DFT results

We ran DFT (LDA) on Hf substituting for Zr in ZrTiF6 (space group R-3m) (1 in 4) and found that its D(E) averaged from about 0.4 eV below to about 0.4 eV above EF is 0.468 states/eV per atom, its total magnetization of the cell is 0.000 μB and its largest on-site spin moment is 1.403 μB.

We ran DFT (PBEsol) on Ge₃Si₃C₂ (space group Pmm2) and found that its D(E) averaged from about 0.4 eV below to about 0.4 eV above EF is 0.096 states/eV per atom.

When Mn_Ni (site 2 of 2) in CoPt₄Ni₂Cu (space group P4mm) (x_Mn = 25%) is calculated with vdW-DF-C09, the D(E) averaged from about 0.4 eV below to about 0.4 eV above EF is 1.128 states/eV per atom, the spin polarisation near the Fermi level is -17.80 %, the total magnetization of the cell is 10.53 μB and the largest on-site spin moment is 3.261 μB.

We ran r2SCAN+D3(BJ) on Bᵢ⁰ in Ca₂LaSe₃ (space group P3̄m1) (simulation box of 24 atoms) and found that its D(E) averaged from about 0.4 eV below to about 0.4 eV above EF is 0.213 states/eV per atom.